Q: What does DFT-HSE06 give for a (110)-oriented surface of intermetallic ZrTiMoPd in F-43m (6.8 Å film)?
A: The electron work function is 4.36 eV.

Q: What does DFT-HSE06 give for a sheet of Ge2STe in Pmc21 (4 layers)?
A: The calculated minimum direct band gap is 0.794 eV.

Task: estimate the DFT (LDA) result for an arsenic-on-selenium substitution (site 2 of 2) in In2ZnS2Se2 in P1 (1 in 10).
Answer: net μ_spin per cell 1 μ_B and largest atomic spin magnetic moment 0.691 μ_B

Q: What does DFT-HSE06 give for substitutional mercury (site 1 of 4) in Al (aluminum) in P31m (1 in 54)?
A: The energy of substitution is 0.50 eV.